Calculated properties

CdGaSbTe in R3m by DFT (PBEsol) -> elastic constant C44 18.82 GPa, Poisson's ratio (Hill average) 0.298, longitudinal speed of sound in a polycrystal 3.615 km/s, transverse speed of sound in a polycrystal 1.938 km/s, elastic Debye temperature 204.9 K
Mg3Be3Se4Te2 in P3m1 by PET-MAD-S 1.6 (machine-learned potential) -> elastic constant C44 19.97 GPa, Poisson's ratio (Hill average) 0.289, longitudinal speed of sound in a polycrystal 4.571 km/s, transverse speed of sound in a polycrystal 2.490 km/s, elastic Debye temperature 288.0 K